## HfPd₂O₆ (P-31m, No. 162)
vdW-DF results
θD^el: 491.7 K

## WAlO₄ (Immm, No. 71)
N12 results
density of states within about 0.4 eV of the Fermi energy: 0.264 states/eV per atom